* Zr2CoSi2 in C2/m, neutral Zr vacancy, site 4i at 0.0 0 0.17, Zr-rich: r²SCAN E_f 4.06 eV
* NiScON in P4/mmm, No. 123, (110) slab, outermost layer NiScON, subsurface NiScON: r²SCAN surface energy γ 1.16 J/m²
* beta-calcium tetraborate, N_O defect, 4b site (0.23, 0.86, 0.66): r2SCAN with HSE06 band edges (remark: further charges may be stable) acceptor ionization energy (−/0) 2.50 eV, trap depth E_c − E_t (−/0) 6.09 eV
* Ba2LaTaO6 in C2/m, (001) surface, ending in half a plane of La over O, from the bulk band edges: HSE06 VBM depth below vacuum 3.80 eV
* monazite-type strontium selenate, excess electron self-trapped as a small polaron: r²SCAN polaron self-trapping energy 1.30 eV, depth of the level below the bottom of the conduction band 3.69 eV, lattice deformation energy 2.39 eV
* BiTiTaO6 in P-31c, No. 163, (10-10) slab, outermost layer a half layer of Bi2O4, subsurface TiTa: r²SCAN outward displacement of the outermost O atoms relative to the slab centre -0.09 Å, outward displacement of the outermost Bi atoms relative to the slab centre -0.15 Å
* lithium niobite in R3m, No. 160, v_O defect, Wyckoff position 3a (0, 0, 0.59): r2SCAN with HSE06 band edges full width at half maximum of the emission band at room temperature for hole capture at charge -1 0.32 eV
* RbSn2(PO4)3 in R-3, No. 148, H_i defect, growth conditions giving the lowest defect formation energy: r2SCAN with HSE06 band edges E_f(q = +1, E_F = E_VBM) -2.15 eV, E_f(q = 0, E_F = E_VBM) 2.64 eV, E_f(q = -1, E_F = E_VBM) 6.94 eV
* Cu2AlBS4 in I-4, Si on Al's site: r2SCAN with HSE06 band edges unpaired-electron count n_unp at a net charge of +1 0.00, unpaired-electron count n_unp at a net charge of 0 1, unpaired-electron count n_unp at a net charge of -1 0.00
* BiScTeO6 in P-31c, No. 163, (10-10) slab, outermost layer Sc (out of ScTe), subsurface 2 O, 2 O, Te (out of ScTe) and 2 O: r²SCAN outward displacement of the outermost Sc atoms relative to the slab centre -0.27 Å
* Tl2CdGeTe4 in I-42m, No. 121, (100) slab, outermost layer 2 Te, subsurface Tl2CdGe, from the bulk band edges: r2SCAN+rVV10 VBM depth below vacuum 5.27 eV
* LaNiP in P63/mmc, No. 194, (0001) slab, outermost layer a half layer of La, subsurface NiP: r²SCAN directionally averaged tensile surface stress 0.8 N/m
* YCuSi in P63/mmc, (10-10) surface, ending in half a plane of Y over CuSi: r²SCAN outward displacement of the outermost Y atoms relative to the slab centre -0.12 Å
* sapphire (alumina), P_Al defect: r2SCAN with HSE06 band edges (remark: further charges may be stable) trap level E_t − E_v (0/2+) 4.75 eV, trap depth E_c − E_t (0/2+) 3.34 eV, acceptor ionization energy (−/0) 6.06 eV, trap depth E_c − E_t (−/0) 2.04 eV, trap level E_t − E_v (2−/−) 6.42 eV, trap depth E_c − E_t (2−/−) 1.68 eV
* 4H-silicon carbide, As_Si defect: HSE06 (remark: shallow levels aren't counted) charge state stable across the entire band gap 1 e
* Hf3Ni4Sb4 in I-42m, No. 121, (001) slab, outermost layer a half layer of Ni, subsurface HfSb2: r²SCAN E_vac − E_F 4.24 eV